Formula  Space group  System  Method  Remark  Result
MnP-type NiSi  Pnma, No. 62  interstitial boron  DFT-r2SCAN  -  binding energy for single-B insertion -2.14 eV; ΔV_rel(B_i) 6.0 Å3; total magnetic moment of the cell with one extra B atom relative to the pristine cell 0.00 Bohr magnetons
Ba2Nb5O9  P4/mmm, No. 123  interstitial boron  DFT-r2SCAN  -  binding energy for single-B insertion -0.36 eV; ΔV_rel(B_i) 10.0 Å3; total magnetic moment of the cell with one extra B atom relative to the pristine cell 0.00 Bohr magnetons
CaPd6Bi  P4/mmm, No. 123  interstitial boron  revTPSS  in a cell of 16 atoms  binding energy for single-B insertion 1.37 eV; ΔV_rel(B_i) 8.3 Å3
pyrochlore Y2Ru2O7  -  interstitial boron  DFT-r2SCAN  -  binding energy for single-B insertion 0.29 eV; ΔV_rel(B_i) 7.6 Å3; total magnetic moment of the cell with one extra B atom relative to the pristine cell 1 Bohr magnetons